Within harmonic transition-state theory on RPBE//rev-vdW-DF2, the reaction Al(CH3)2Cl* → Al(CH3)Cl* + CH3* on Al-terminated Al3Ta(110) precovered with 8.6 CH3O per nm² (1.4 nm² cell) (remark: an adsorbed state may be short-lived; the layer has a lower arrangement that the search missed; the surface itself rearranges; the layer rearranges into a higher form than its reference, and a lower one may exist; may be too fast, as any rise to the separated fragments isn't counted; the reactant is unbound in this method, so this means little) is found to have a log10 of the forward rate constant in s⁻¹ (200 °C) of -16.5, a log10 of the forward rate constant in s⁻¹ (300 °C) of -11.9 and a log10 of the forward rate constant in s⁻¹ (400 °C) of -8.6. the reaction hfac* → CHC(CF3)O* + CF3CO* on Ir(100) (hfac: hexafluoroacetylacetonate) was studied in harmonic transition-state theory on RPBE//rev-vdW-DF2, where its log10 of the forward rate constant in s⁻¹ (200 °C) equals 8.1, its log10 of the forward rate constant in s⁻¹ (300 °C) equals 9.0, its log10 of the forward rate constant in s⁻¹ (400 °C) equals 9.6 and its log10 of the backward rate constant in s⁻¹ (300 °C, per site at unit coverages) equals 2.9. Within harmonic transition-state theory on rev-vdW-DF2, the elementary step CH3CH2OH* → CH2CH2OH* + H* on Mo(110) precovered with 2.3 cyclopentadienyl groups per nm² (1.75 nm² cell) (remark: this method missed its lab check on clean surfaces' barriers) is found to have a log10 of the forward rate constant in s⁻¹ (200 °C) of 5.1, a log10 of the forward rate constant in s⁻¹ (300 °C) of 6.4, a log10 of the forward rate constant in s⁻¹ (400 °C) of 7.3 and a log10 of the backward rate constant in s⁻¹ (300 °C, per site at unit coverages) of 3.0. the splitting of surface-bound CH3CH(CH3)NH into surface-bound CH3CH(CH3)N and one hydrogen adatom on the nickel/silicon-terminated (010) face of NiSi (b the shortest axis, c the longest) was studied in harmonic transition-state theory on RPBE//rev-vdW-DF2, where its log10 of the forward rate constant in s⁻¹ (200 °C) equals 3.3, its log10 of the forward rate constant in s⁻¹ (300 °C) equals 5.1, its log10 of the forward rate constant in s⁻¹ (400 °C) equals 6.3 and its log10 of the backward rate constant in s⁻¹ (300 °C, per site at unit coverages) equals 2.8. SiH3CH3(ads) → CH3(ads) + SiH3(ads) on W(110) was studied in harmonic transition-state theory on optB88-vdW//rev-vdW-DF2 (remark: the same calculation in rev-vdW-DF2 missed its lab check on barriers; it probably has a faster way to split), where its log10 of the forward rate constant in s⁻¹ (200 °C) equals 1.6, its log10 of the forward rate constant in s⁻¹ (300 °C) equals 3.6, its log10 of the forward rate constant in s⁻¹ (400 °C) equals 4.9, its log10 of the backward rate constant in s⁻¹ (300 °C, per site at unit coverages) equals 4.5 and its log10 of the reaction probability per collision from the gas (300 °C) equals 0.0. the surface reaction CH2CH_ads → C2H2_ads + H_ads on RuAl(110), Al/Ru termination was studied in harmonic transition-state theory on RPBE//rev-vdW-DF2 (remark: the saddle is mainly another motion than the bond's breaking), where its log10 of the forward rate constant in s⁻¹ (200 °C) equals 7.8, its log10 of the forward rate constant in s⁻¹ (300 °C) equals 8.6, its log10 of the forward rate constant in s⁻¹ (400 °C) equals 9.2 and its log10 of the backward rate constant in s⁻¹ (300 °C, per site at unit coverages) equals 2.5. Within harmonic transition-state theory on r2SCAN+rVV10//rev-vdW-DF2, Rh(CH2CHCH2)(CO)2* + O* → Rh(CH2CHCH2)(CO)* + CO2* on Rh(211) (7.5 O/nm² precoverage) (1.07 nm² cell) (remark: the same calculation in rev-vdW-DF2 missed its lab check on clean surfaces' barriers; the layer rearranges into a higher form than its reference, and a lower one may exist; the barrier may be too low, as DFT didn't follow the whole path; DFT didn't follow the whole path; the slab's lower magnetic state isn't used; may be too fast, as any rise to the separated fragments isn't counted) is found to have a log10 of the forward rate constant in s⁻¹ (200 °C, per site at unit coverages) of -2.1, a log10 of the forward rate constant in s⁻¹ (300 °C, per site at unit coverages) of 0.5 and a log10 of the forward rate constant in s⁻¹ (400 °C, per site at unit coverages) of 2.4. the reaction SiH2Cl2* → SiH2Cl* + Cl* on Si-terminated MnP-type RhSi(011) (axes b < a < c) precovered with 4.4 PF3 per nm² (1.58 nm² cell) was studied in harmonic transition-state theory on rev-vdW-DF2 (remark: this method missed its lab check on clean surfaces' barriers), where its log10 of the forward rate constant in s⁻¹ (200 °C) equals -4.0, its log10 of the forward rate constant in s⁻¹ (300 °C) equals -1.3, its log10 of the forward rate constant in s⁻¹ (400 °C) equals 0.5, its log10 of the backward rate constant in s⁻¹ (300 °C, per site at unit coverages) equals -3.3 and its log10 of the reaction probability per collision from the gas (300 °C, if the layer doesn't block it) equals -14.7. Within harmonic transition-state theory on optB88-vdW//rev-vdW-DF2, the reaction Al(N(CH3)2)3* → Al(N(CH3)2)2* + N(CH3)2* on Al-terminated NiAl(100) (remark: the same calculation in rev-vdW-DF2 missed its lab check on barriers) is found to have a log10 of the forward rate constant in s⁻¹ (200 °C) of 6.6, a log10 of the forward rate constant in s⁻¹ (300 °C) of 7.8, a log10 of the forward rate constant in s⁻¹ (400 °C) of 8.7, a log10 of the backward rate constant in s⁻¹ (300 °C, per site at unit coverages) of 6.5 and a log10 of the reaction probability per collision from the gas (300 °C) of 0.0. Within harmonic transition-state theory on rev-vdW-DF2, the dissociation step *CH3CH(CH3)NCC → *CH3CH(CH3)N + *C2 on the (110) facet of CoSi2 terminated by both Co and Si (remark: this method missed its lab check on barriers) is found to have a log10 of the forward rate constant in s⁻¹ (200 °C) of 7.5, a log10 of the forward rate constant in s⁻¹ (300 °C) of 8.5, a log10 of the forward rate constant in s⁻¹ (400 °C) of 9.3 and a log10 of the backward rate constant in s⁻¹ (300 °C, per site at unit coverages) of 4.4. the reaction CH3CH2I* → C2H5* + I* on Ru(0001) precovered with 4.9 I per nm² (1.02 nm² cell) was studied in harmonic transition-state theory on r2SCAN+rVV10//rev-vdW-DF2 (remark: the same calculation in rev-vdW-DF2 missed its lab check on clean surfaces' barriers; further bonds break past the saddle), where its log10 of the forward rate constant in s⁻¹ (200 °C) equals 10.1, its log10 of the forward rate constant in s⁻¹ (300 °C) equals 10.5, its log10 of the forward rate constant in s⁻¹ (400 °C) equals 10.8 and its log10 of the backward rate constant in s⁻¹ (300 °C, per site at unit coverages) equals 5.2. the reaction WO2Cl2* + Si* → WO2Cl* + SiCl* on Si-terminated tetragonal WSi2(112) precovered with 12.9 O per nm² (1.24 nm² cell) was studied in harmonic transition-state theory on RPBE//rev-vdW-DF2 (remark: the surface itself rearranges; an adsorbed state may be short-lived; it may split as it lands; the layer rearranges into a higher form than its reference, and a lower one may exist; the barrier may be far too high, as the path may not begin at the reactant's lowest pose; may include a further rebuilding of the surface; only an estimate, as no saddle converged), where its log10 of the forward rate constant in s⁻¹ (200 °C, per site at unit coverages) equals -29.2, its log10 of the forward rate constant in s⁻¹ (300 °C, per site at unit coverages) equals -22.1 and its log10 of the forward rate constant in s⁻¹ (400 °C, per site at unit coverages) equals -17.2. the reaction MoO* → Mo* + O* on Si-terminated Mo3Si(110) precovered with 14.8 Si per nm² (1.35 nm² cell) was studied in harmonic transition-state theory on optB88-vdW//rev-vdW-DF2 (remark: the same calculation in rev-vdW-DF2 missed its lab check on clean surfaces' barriers; the surface itself rearranges; an adsorbed state may be short-lived; the layer has a lower arrangement that the search missed; the barrier may be too high, as the path starts above the reactants' lowest state; the saddle has no imaginary mode on a rigid slab; a lower path, on which other bonds change too, may exist), where its log10 of the forward rate constant in s⁻¹ (200 °C) equals 5.1, its log10 of the forward rate constant in s⁻¹ (300 °C) equals 6.4 and its log10 of the forward rate constant in s⁻¹ (400 °C) equals 7.4. the reaction Cu(hfac)(cod)* → Cu(hfac)* + cod* on Al-terminated θ-CuAl2(001) precovered with 1.6 hfac per nm² (1.83 nm² cell, cod: 1,5-cyclooctadiene, hfac: hexafluoroacetylacetonate) was studied in harmonic transition-state theory on r2SCAN+rVV10//rev-vdW-DF2 (remark: the same calculation in rev-vdW-DF2 missed its lab check on clean surfaces' barriers; the surface itself rearranges; the layer rearranges into a higher form than its reference, and a lower one may exist; an adsorbed state may be short-lived; it may split as it lands; the barrier may be far too high, as the path may not begin at the reactant's lowest pose; may be too fast, as any rise to the separated fragments isn't counted; further bonds break past the saddle), where its log10 of the forward rate constant in s⁻¹ (200 °C) equals -4.3, its log10 of the forward rate constant in s⁻¹ (300 °C) equals -1.1 and its log10 of the forward rate constant in s⁻¹ (400 °C) equals 1.1. SiH3Cl* → SiH2Cl* + H* on a RuSi(110) slab (CsCl type, Ru/Si-terminated) with a preadsorbed O coverage of 13.4 nm⁻² (0.97 nm² cell) was studied in harmonic transition-state theory on RPBE//rev-vdW-DF2 (remark: the surface itself rearranges; the layer rearranges into a lower form than its reference; it may split as it lands; the layer has a lower arrangement that the search missed; counts from the reactant's rearranged layer; may include a further rebuilding of the surface; may be too fast, as any rise to the separated fragments isn't counted; the reactant is unbound in this method, so this means little), where its log10 of the forward rate constant in s⁻¹ (200 °C) equals -12.2, its log10 of the forward rate constant in s⁻¹ (300 °C) equals -8.1 and its log10 of the forward rate constant in s⁻¹ (400 °C) equals -5.3. Within harmonic transition-state theory on r2SCAN+rVV10//rev-vdW-DF2, the reaction MoOCl* → MoO* + Cl* on Mo/Si-terminated tetragonal MoSi2(110) (remark: the same calculation in rev-vdW-DF2 missed its lab check on barriers) is found to have a log10 of the forward rate constant in s⁻¹ (200 °C) of -8.5, a log10 of the forward rate constant in s⁻¹ (300 °C) of -4.8, a log10 of the forward rate constant in s⁻¹ (400 °C) of -2.2 and a log10 of the backward rate constant in s⁻¹ (300 °C, per site at unit coverages) of 7.1. the reaction SiH2I2* → SiHI2* + H* on Si-terminated NbSi2(10-12) precovered with 7.8 CH3O per nm² (1.53 nm² cell) was studied in harmonic transition-state theory on optB88-vdW//rev-vdW-DF2 (remark: the same calculation in rev-vdW-DF2 missed its lab check on clean surfaces' barriers; the surface itself rearranges; it may split as it lands; the barrier may be too high, as the path starts above the reactants' lowest state; the layer rearranges into a higher form than its reference, and a lower one may exist; the barrier may be too low, as DFT didn't follow the whole path), where its log10 of the forward rate constant in s⁻¹ (200 °C) equals -1.5, its log10 of the forward rate constant in s⁻¹ (300 °C) equals 1.0 and its log10 of the forward rate constant in s⁻¹ (400 °C) equals 2.8. the reaction cyclo[C(CH3)(Si)CHCHCHCH]* → (MeCp)* + Si* on Sc/Si-terminated ScSi(010) (axes c < a < b) was studied in harmonic transition-state theory on r2SCAN+rVV10//rev-vdW-DF2 (remark: the same calculation in rev-vdW-DF2 missed its lab check on barriers), where its log10 of the forward rate constant in s⁻¹ (200 °C) equals 10.1, its log10 of the forward rate constant in s⁻¹ (300 °C) equals 10.5, its log10 of the forward rate constant in s⁻¹ (400 °C) equals 10.8 and its log10 of the backward rate constant in s⁻¹ (300 °C, per site at unit coverages) equals -4.8. the reaction HfCp2N* + H* → HfCpN* + CpH* on Hf/N-terminated HfN(100) was studied in harmonic transition-state theory on optB88-vdW//rev-vdW-DF2 (remark: the same calculation in rev-vdW-DF2 missed its lab check on barriers; an adsorbate's ring lies on the surface, and has nearly left its metal; the saddle is only one stage's, and another may be higher; the barrier may be far too high, as the path may not begin at the reactant's lowest pose; DFT didn't follow the whole path), where its log10 of the forward rate constant in s⁻¹ (200 °C, per site at unit coverages) equals -11.2, its log10 of the forward rate constant in s⁻¹ (300 °C, per site at unit coverages) equals -6.9 and its log10 of the forward rate constant in s⁻¹ (400 °C, per site at unit coverages) equals -3.9. Within harmonic transition-state theory on rev-vdW-DF2, the formation of RhCl* and Cl* from RhCl2* on the Al/Rh-terminated RhAl(110) slab with I preadsorbed at an areal density of 4.9 nm⁻² (1.01 nm² cell) (remark: this method missed its lab check on clean surfaces' barriers; the saddle has no imaginary mode on a rigid slab) is found to have a log10 of the forward rate constant in s⁻¹ (200 °C) of 10.2, a log10 of the forward rate constant in s⁻¹ (300 °C) of 10.7, a log10 of the forward rate constant in s⁻¹ (400 °C) of 11.0 and a log10 of the backward rate constant in s⁻¹ (300 °C, per site at unit coverages) of 6.3. the surface reaction of adsorbed TiCl4 with adsorbed H, giving adsorbed TiCl3 and HCl, on Si-terminated C54-TiSi2(111) carrying 17.6 pre-adsorbed H per nm² (1.36 nm² cell) was studied in harmonic transition-state theory on optB88-vdW//rev-vdW-DF2 (remark: the same calculation in rev-vdW-DF2 missed its lab check on clean surfaces' barriers; the surface itself rearranges; the layer has a lower arrangement that the search missed; the barrier may be too high, as the path starts above the reactants' lowest state; the layer rearranges into a higher form than its reference, and a lower one may exist; the search may have missed a lower arrangement of the layer; may include a further rebuilding of the surface; may be too fast, as any rise to the separated fragments isn't counted), where its log10 of the forward rate constant in s⁻¹ (200 °C, per site at unit coverages) equals -7.9, its log10 of the forward rate constant in s⁻¹ (300 °C, per site at unit coverages) equals -4.2 and its log10 of the forward rate constant in s⁻¹ (400 °C, per site at unit coverages) equals -1.6. the reaction Co(iPr-dad)2* → Co(CH3CH(CH3)NCHCNCH(CH3)CH3)(iPr-dad)* + H* on Co/Si-terminated CoSi(100) precovered with 3.8 I per nm² (1.56 nm² cell, iPr-dad: 1,4-diisopropyl-1,4-diazabutadiene) was studied in harmonic transition-state theory on optB88-vdW//rev-vdW-DF2 (remark: the same calculation in rev-vdW-DF2 missed its lab check on clean surfaces' barriers; the search may have missed a lower arrangement of the layer; may be too fast, as any rise to the separated fragments isn't counted), where its log10 of the forward rate constant in s⁻¹ (200 °C) equals 4.8, its log10 of the forward rate constant in s⁻¹ (300 °C) equals 6.3 and its log10 of the forward rate constant in s⁻¹ (400 °C) equals 7.4. CH3F* dissociation to CH3* + F* on the (110) face of Al-terminated D0₂₃ (ZrAl3-type) ZrAl3 was studied in harmonic transition-state theory on RPBE//rev-vdW-DF2, where its log10 of the forward rate constant in s⁻¹ (200 °C) equals 8.2, its log10 of the forward rate constant in s⁻¹ (300 °C) equals 9.0, its log10 of the forward rate constant in s⁻¹ (400 °C) equals 9.6, its log10 of the backward rate constant in s⁻¹ (300 °C, per site at unit coverages) equals -11.6 and its log10 of the reaction probability per collision from the gas (300 °C) equals -6.3. the reaction H2* + Cl* → HCl* + H* on Al-terminated Ni2Al3(10-11) was studied in harmonic transition-state theory on rev-vdW-DF2 (remark: this method missed its lab check on barriers), where its log10 of the forward rate constant in s⁻¹ (200 °C, per site at unit coverages) equals -4.8, its log10 of the forward rate constant in s⁻¹ (300 °C, per site at unit coverages) equals -2.3, its log10 of the forward rate constant in s⁻¹ (400 °C, per site at unit coverages) equals -0.6 and its log10 of the backward rate constant in s⁻¹ (300 °C, per site at unit coverages) equals 11.8.